Calculated properties

DFT-HSE06 predicts that interstitial H in ScPSe3S in P-1 has a transition level above valence band (+1/-1) of 1.42 eV and a transition level below conduction band (+1/-1) of 0.58 eV. DD-RSH-CAM gives indium-site zirconium (ZrIn) in wurtzite InAs a transition level above valence band (+1/0) of 0.56 eV and a transition level below conduction band (+1/0) of 0.00 eV. r2SCAN with HSE06 band edges predicts that arsenic-site nitrogen (NAs) in hexagonal As2 Ca1 Ga2 in P63/mmc, hexagonal (remark: further charges may be stable) has a transition level above valence band (0/-2) of 0.36 eV and a transition level below conduction band (0/-2) of 0.12 eV. PBE0 gives a titanium–germanium defect pair (TiGa–GeGa) in monoclinic Ga2O3 a transition level above valence band (+2/+1) of 3.56 eV. DD-RSH-CAM gives interstitial H in LaBi3Te6 in P21/m a transition level above valence band (+1/-1) of 0.72 eV and a transition level below conduction band (+1/-1) of 0.35 eV. PBE0 gives a hafnium–hafnium defect pair (HfAl–HfAl) in sapphire (Al2O3) a transition level above valence band (+2/+1) of 5.79 eV, a transition level above valence band (+1/0) of 6.47 eV, a transition level above valence band (0/-1) of 7.41 eV and a transition level above valence band (-1/-2) of 8.13 eV. DFT-HSE06 gives a tin vacancy (VSn) in monoclinic Mg1 Sn5 Te6 in C2/m, monoclinic (site 4h at 0 0.17 0.5) a transition level above valence band (0/-1) of 0.00 eV, a transition level below conduction band (0/-1) of 0.38 eV, a transition level above valence band (-1/-2) of 0.00 eV and a transition level below conduction band (-1/-2) of 0.38 eV. DD-RSH-CAM predicts that interstitial O in CeSiO4 in I41/amd (remark: further charges may be stable) has a transition level above valence band (+2/+1) of 1.17 eV, a transition level below conduction band (+2/+1) of 4.26 eV, a transition level above valence band (+1/0) of 1.81 eV, a transition level below conduction band (+1/0) of 3.62 eV, a transition level above valence band (0/-2) of 4.07 eV and a transition level below conduction band (0/-2) of 1.36 eV.